With r²SCAN+rVV10, we obtain for the reaction C10H23OSi* + H* → C10H24OSi at a full inhibitor layer of (dimethylamino)dimethyl(octyl)silane (bound by SiMe2(nOct)(NMe2) + H* → SiC10H23* + C2H7N; 0.7 per nm²) on model SiOCH: methylated a-SiO2, 2.8 Si-CH3 nm⁻², 1.4 OH nm⁻² (1.45 nm² periodic slab model) (remark: this method missed its lab check on layers' densities and losses; crowded by its periodic images; from a constrained structure, not a true saddle; one patch of a glass that a learned potential made; the products lie above the transition state; the saddle may be that of another motion; the slab may have a lower form) an activation energy (E_act) of 5.71 eV.